* CoAl/AlP (001) Schottky junction: r2SCAN with HSE06 band edges (remark: this method failed a lab check: a barrier's change between two contacts on one III–V crystal; this method failed a lab check: a barrier's change between two nitrides or other such compounds on Si or Ge) n-SBH 0.73 eV, p-SBH 1.53 eV
* Nb<sub>3</sub>Te<sub>4</sub> (10-10)/Ba<sub>3</sub>W<sub>2</sub>O<sub>9</sub> (11-20) stack: r2SCAN+rVV10 (remark: this method failed a lab check: work of separation) work of separation 0.74 J/m^2
* junction between InAs<sub>1−x</sub>P<sub>x</sub> (x = 0.875) and InAs<sub>1−x</sub>P<sub>x</sub> (x = 0.625), pseudomorphic on InP(001): HSE06 with spin–orbit coupling barrier height for electrons going from InAs<sub>0.125</sub>P<sub>0.875</sub> to InAs<sub>0.375</sub>P<sub>0.625</sub> -0.116 eV, barrier height for holes going from InAs<sub>0.125</sub>P<sub>0.875</sub> to InAs<sub>0.375</sub>P<sub>0.625</sub> -0.163 eV, theoretical energy gap of InAs<sub>0.125</sub>P<sub>0.875</sub> 1.234 eV, theoretical energy gap of InAs<sub>0.375</sub>P<sub>0.625</sub> 0.956 eV
* La in place of Ti at the interface of TiSi(010) on Si(110), 0.8×10¹⁴ per cm²: DFT (r2SCAN) (remark: an idealized interface; this method failed its lab check) Schottky barrier height change for electrons relative to the clean interface -0.01 eV
* HfNi2Ga on 4H-SiC(0001): DFT (r2SCAN) specific interface energy γ<sub>i</sub> 1.43 J/m^2
* N substituting for Si at the Ti<sub>5</sub>Si<sub>3</sub>(0001)/Si(111) interface, 0.49×10¹⁴ atoms/cm²: DFT (r2SCAN) (remark: another sort of site lies lower; an idealized interface; this method failed its lab check) Schottky barrier height change for electrons relative to the clean interface -0.02 eV
* Be/AlGaN<sub>2</sub> (0001) Schottky junction: DFT (r2SCAN) specific interface energy γ<sub>i</sub> -0.32 J/m^2
* Mo (111) deposited on Se (10-10): r2SCAN+rVV10 with HSE06 band edges (remark: this method failed a lab check: a barrier's change between two metals on one substrate) n-SBH 1.21 eV, p-SBH 0.37 eV
* I41/a CaMoO4(001) on P-1 HfZrO4(001) [baddeleyite (001)]: r2SCAN+rVV10 work of separation 2.12 J/m^2, shortest interfacial contact distance 2.23 Å, interface dipole (ID) -0.34 eV
* Ti<sub>2</sub>AlC (0001)/6H SiC (0001)B stack: r2SCAN+rVV10 (remark: this method failed a lab check: work of separation) work of separation 6.41 J/m^2
* Mo<sub>3</sub>Si (100)/Bi<sub>4</sub>Ge<sub>3</sub>O<sub>12</sub> (100) stack: r2SCAN+rVV10 shortest interfacial contact distance 1.99 Å, interface dipole (ID) -0.61 eV
* ScGa/4H-SiC (0001) Schottky junction: DFT (r2SCAN) specific interface energy γ<sub>i</sub> 1.31 J/m^2